DFT results

r²SCAN ΔSCF on HSE06 geometries predicts that an O atom (bonded to 1 H at 0.98 Å, 2 Hf at 2.19 to 2.48 Å and 1 Zr at 2.32 Å; bonded to the added H; 2.1 Å into the amorphous Hf0.5Zr0.5O2 from the SiO2/Hf0.5Zr0.5O2 interface nearest the channel's lower face) at interstitial H (charge +1; 1.4 Å into the amorphous Hf0.5Zr0.5O2 from the SiO2/Hf0.5Zr0.5O2 interface nearest the channel's lower face) in a stack of Hf0.5Zr0.5O2 on Si(001) with an interfacial SiO2 layer (remark: atoms' shifts narrowly missed their lab check; one small model of the interface; a final state kept from drawing electrons into an empty level; includes this model's interface dipole) has a core-level O 1s binding-energy shift (relative to the mean line inside the amorphous SiO2 on the channel's upper face without the defect) of 0.11 eV.

r²SCAN ΔSCF predicts that a substitutional rhenium impurity at the titanium site (Re_Ti) in tetragonal O3SrTi in I4/mcm (charge +3, atom: O with 1 Re at 1.87 Å, 1 Ti at 2.13 Å and 4 Sr at 2.75 to 2.93 Å, 1.9 Å from the defect) (remark: such values missed their lab check; less sure, as charge may have moved towards the hole) has a core-level O 1s binding-energy shift (relative to the same site in the perfect crystal) of 0.98 eV, a core-level O 1s binding-energy shift (relative to the mean over O's sites in the perfect crystal) of 0.98 eV and a final-state (screening) part of the O 1s shift (relative to the same site in the perfect crystal) of -0.25 eV.

HSE06 ΔSCF predicts that an O atom (bonded to 2 Si at 1.61 to 1.65 Å with an angle of 148°; 1.9 Å from the defect's centre; 0.3 Å into the amorphous SiO2 from the interface) at a regular Si-Si bond with added H and OH (charge 0; 1.0 Å into the Si from the interface) in a stack of nitrided SiO2/Si(001) (remark: atoms' shifts narrowly missed their lab check; one small model of the interface) has a core-level O 1s binding-energy shift (relative to the mean line inside the amorphous SiO2 without the defect) of -0.62 eV.

HSE06 ΔSCF on r²SCAN geometries predicts that Al on Zr's site next to La on Hf's site in HfZrO4 in Pc (polar orthorhombic phase, Hf and Zr in alternate (001) planes, charge -2, atom: O with 1 Al at 1.81 Å, 1 Zr at 2.06 Å and 1 La at 2.41 Å, 1.8 Å from the defect) (remark: such values missed their lab check) has a core-level O 1s binding-energy shift (relative to the same site in the perfect crystal) of -0.70 eV and a core-level O 1s binding-energy shift (relative to the mean over O's sites in the perfect crystal) of -0.94 eV.

r²SCAN ΔSCF on HSE06 geometries predicts that an O atom (bonded to 3 In at 2.04 to 2.30 Å; 3.7 Å from the defect's centre; 4.1 Å into the amorphous In2O3 from the interface) at an O vacancy with 2 N in place of 2 O beside it (charge +3; spin moment 1 μB; 1.0 Å into the amorphous In2O3 from the interface) in a stack of amorphous HfO2 film on amorphous In2O3 (remark: atoms' shifts narrowly missed their lab check; one small model of the interface; the mean of any spin-split line; includes a wider rearrangement of the stack; an unsure alignment; atoms move off their sites; the defect has rebonded away from its first site) has a core-level O 1s binding-energy shift (relative to the mean line inside the amorphous In2O3 without the defect) of 0.22 eV.

r²SCAN ΔSCF gives an O atom (neighbours Ga at 1.79 Å (which has 4 O), Zn at 1.91 Å (4 O), Zn at 1.94 Å (4 O)) in amorphous In-Ga-Zn oxide (In:Ga:Zn = 1:3:6) (defect-free, quenched sample 6) (remark: not checked against measurements; a learned potential made the glass) a core-level O 1s binding-energy shift (relative to its element's mean in the defect-free film) of 0.11 eV.

PBEsol ΔSCF on r²SCAN geometries gives a substitutional strontium impurity at the zirconium site next to a hydrogen interstitial (Sr_Zr–H_i) in monoclinic O2Zr in P2_1/c (charge -1, atom: O with 1 H at 0.98 Å, 2 Zr at 2.18 Å, 1 Sr at 2.45 Å and 1 O at 2.55 Å, 1.0 Å from the defect) (remark: such values missed their lab check) a core-level O 1s binding-energy shift (relative to the same site in the perfect crystal) of 1.35 eV and a core-level O 1s binding-energy shift (relative to the mean over O's sites in the perfect crystal) of 1.12 eV.

r²SCAN ΔSCF on HSE06 geometries gives an O atom (bonded to 1 S at 1.71 Å, 1 Al at 1.84 Å and 1 In at 2.15 Å; bonded to the added S; at the interface) at an O vacancy with added S (charge +2; 0.7 Å into the amorphous InGaZnO4 from the interface) in a stack of amorphous Al2O3 film on amorphous InGaZnO4 (remark: atoms' shifts narrowly missed their lab check; one small model of the interface; includes a wider rearrangement of the stack; atoms move off their sites) a core-level O 1s binding-energy shift (relative to the same atom without the defect) of 2.37 eV.

HSE06 ΔSCF predicts that an O atom (bonded to 1 H at 0.98 Å, 1 Si at 1.67 Å and 1 Hf at 2.39 Å; bonded to the added H; 0.8 Å into the amorphous SiO2 from the interface) at interstitial H (charge +1; 1.7 Å into the amorphous SiO2 from the interface) in a stack of monoclinic HfO2(001) film on an amorphous SiO2 substrate (remark: atoms' shifts narrowly missed their lab check; one small model of the interface; includes this model's interface dipole) has a core-level O 1s binding-energy shift (relative to the mean line inside the monoclinic HfO2 without the defect) of 3.41 eV.

r²SCAN ΔSCF gives an O atom (neighbours Ga at 1.84 Å (which has 4 O), Ga at 1.87 Å (5 O), In at 2.19 Å (5 O)) in a-InGaZnO (In:Ga:Zn = 1:4:1) (melt-quench model no. 4, without defects) (remark: not checked against measurements; a learned potential made the glass) a core-level O 1s binding-energy shift (relative to its element's mean in the defect-free film) of 0.06 eV.

LAK ΔSCF on r²SCAN geometries predicts that an O atom (of a hydroxyl; neighbours Ga at 1.88 Å (which has 4 O), Ga at 1.96 Å (6 O); H at 0.978 Å; 0.98 Å from the defect) at interstitial H (charge +1; as a hydroxyl; nearest metals Ga at 2.4 Å, Ga at 2.5 Å, Ga at 2.5 Å, Ga at 2.6 Å and Ga at 3.0 Å) in amorphous Ga2O3 (remark: a learned potential made the glass; without the cell's charged background, about 0.2 eV higher per unit of positive charge) has a core-level O 1s binding-energy shift (relative to its element's mean in the defect-free film) of 1.42 eV.

PBEsol ΔSCF on HSE06 geometries gives an O atom (bonded to 2 Ga at 1.81 to 1.89 Å and 1 Zn at 1.92 Å; 3.8 Å from the defect's centre; 5.7 Å into the amorphous InGa3Zn2O8 from the other interface) at an O vacancy with added 2 H (charge +2; 5.9 Å into the amorphous InGa3Zn2O8 from the interface) in a stack of amorphous HfO2 film on amorphous InGa3Zn2O8 (remark: atoms' shifts narrowly missed their lab check; one small model of the interface; includes a wider rearrangement of the stack; atoms move off their sites; the passivant doesn't stay bonded at the defect) a core-level O 1s binding-energy shift (relative to the mean line inside the amorphous InGa3Zn2O8 without the defect) of -0.44 eV, an initial-state part of the O 1s shift (relative to the mean line inside the amorphous InGa3Zn2O8 without the defect) of -0.58 eV and a final-state (screening) part of the O 1s shift (relative to the mean line inside the amorphous InGa3Zn2O8 without the defect) of 0.14 eV.

HSE06 ΔSCF predicts that an O atom (bonded to 2 Si at 1.61 to 1.62 Å with an angle of 138°; 3.1 Å from the defect's centre; 2.3 Å into the amorphous SiO2 from the interface) at an O vacancy with added F (charge +1; 0.5 Å into the amorphous SiO2 from the interface) in a stack of simulation model 2 of a non-crystalline SiO2 layer over non-crystalline InGaZnO4 (remark: atoms' shifts narrowly missed their lab check; one small model of the interface; includes a wider rearrangement of the stack; includes this model's interface dipole) has a core-level O 1s binding-energy shift (relative to the mean line inside the amorphous InGaZnO4 without the defect) of 2.39 eV.

HSE06 ΔSCF on r²SCAN+rVV10 geometries gives an O atom (in C4H10AlO; bonded to C and Al; accepting 2 H bonds from O) of the adsorbed product of the step O-H* + AlMe2(OiPr) → O-AlMe(OiPr)* + CH4 on SiO2 (amorphous, 4.1 surface OH per nm²) (surface coverage 0.69 nm⁻²) (remark: not checked against measurements; one small patch, and a learned potential made the glass; the surface is metastable, as it has a lower form; the product may have lower forms) a core-level O 1s binding-energy shift (relative to O bonded to C and Al in gaseous AlMe2(OiPr)) of 0.29 eV.

LAK ΔSCF on r²SCAN geometries predicts that an O atom (of a hydroxyl; neighbours Zn at 2.12 Å (which has 4 O), In at 2.24 Å (6 O), In at 2.26 Å (5 O); H at 1.006 Å; 1.01 Å from the defect) at interstitial H (charge -1; as a hydroxyl; nearest metals Zn at 2.6 Å, Zn at 2.6 Å, In at 2.6 Å, In at 2.8 Å and In at 2.8 Å) in a-InGaZnO (In:Ga:Zn = 2:1:3) (remark: a learned potential made the glass; it may ionize in a larger cell; metals trap two of the electrons, and in HSE06 such forms are almost never as stable as charge +1; includes a lasting rearrangement of the glass; without the cell's charged background, about 0.2 eV higher per unit of positive charge) has a core-level O 1s binding-energy shift (relative to its element's mean in the defect-free film) of 0.74 eV.

HSE06 ΔSCF on r²SCAN geometries gives an O atom (neighbours Ga at 1.88 Å (which has 4 O), Zn at 2.00 Å (4 O), Zn at 2.06 Å (4 O), In at 2.37 Å (7 O)) in a-InGaZnO (In:Ga:Zn = 1:2:1) (melt-quench model no. 5, without defects) (remark: not checked against measurements; a learned potential made the glass) a core-level O 1s binding-energy shift (relative to its element's mean in the defect-free film) of -0.33 eV.